Crystal & System & Functional & Remark & Gibbs energy of activation for TS1 measured from the separated reactants (Si-O formation and H transfer, 25 °C) [kJ mol⁻¹] \\
\hline
the aqueous cleavage of the Si-Si bond of Si(OH)-Si at a corner of a ten-atom cage cut from silicon and capped with H, as on a (111) face (a cluster model of silicon) by water & 3 further explicit waters, in pure water, associative path & LC-ωPBE-D3(BJ)/SMD//B3LYP-D4 & this method missed its lab check; the vibrations don't confirm a saddle & 106.8 \\
aqueous oxidation of the Si-H bond of Si(SiH3)(PH2)(OH)-H (a cluster model of silicon with phosphorus) by H2O2 & 3 more waters included explicitly, 1 mol dm⁻³ etchant, oxidation proceeds stepwise & ωB97M-V/C-PCM//B3LYP-D4 & this method missed its lab check; in ωB97M-V/SMD it lies below a neighboring minimum, so is no barrier from that side & 75.0 \\